Simulation summary

According to HSE06@PBE, a two-dimensional (2D) nanosheet of gallium selenide GaSe (-2% biaxial strain in its plane) has a VBM depth below vacuum of 6.42 eV.

According to WC, a sheet of WS2 (-1% biaxial strain in its plane) has a VBM depth below vacuum of 5.68 eV.

According to LDA, a sheet of Hf2ZrS2Se4 (+2.25% uniaxial strain in its plane, at right angles to a shortest lattice vector, other dimensions held) (remark: doubtful) has a VBM depth below vacuum of 5.97 eV.

According to PBE, a two-dimensional (2D) nanosheet of GeSb2Te4 (remark: doubtful) has a VBM depth below vacuum of 4.58 eV.

At the PBE level, a two-dimensional (2D) nanosheet of GeSe (+0.5% biaxial strain in its plane) (remark: doubtful) shows a VBM depth below vacuum of 5.56 eV.

According to HSE06, a sheet of BiSc3Se2Te4 (remark: doubtful) has a VBM depth below vacuum of 6.18 eV.

At the HSE03 level, a two-dimensional (2D) nanosheet of hafnium platinum sulfide HfPtS4 shows a VBM depth below vacuum of 6.38 eV.

At the RPBE level, a sheet of GaSbSe3 (remark: doubtful) shows a VBM depth below vacuum of 5.09 eV.

According to r2SCAN, a two-dimensional (2D) nanosheet of magnesium tin oxide MgSn2O3 (+4% uniaxial strain along a shortest lattice vector) has a VBM depth below vacuum of 5.09 eV.

According to PBEsol, a two-dimensional (2D) nanosheet of ordered WS1.5Se0.5 (-1% uniaxial strain in its plane, at right angles to a shortest lattice vector) (remark: doubtful) has a VBM depth below vacuum of 5.35 eV.

According to RPBE, a two-dimensional (2D) nanosheet of GeS (+0.75% biaxial strain in its plane) has a VBM depth below vacuum of 5.06 eV.

According to PBEsol, a two-dimensional (2D) nanosheet of GeSb2SeTe3 (remark: doubtful) has a VBM depth below vacuum of 5.70 eV.